rev-vdW-DF2 gives the band of the Si-O stretch of OH bonded to Si (mixed with the torsion of OH bonded to Si; 2 modes per cell) at the reacting site after the step O-H* + Hf(NEtMe)4 → O-Hf(NEtMe)3* + HNEtMe on SiO2(101) (α-cristobalite, 4.9 single silanols/nm²) (lateral cell size 1.6 nm²) (remark: not checked against measurements; the product may have lower forms) an infrared intensity (per cell, field normal to the surface) of 51 km/mol.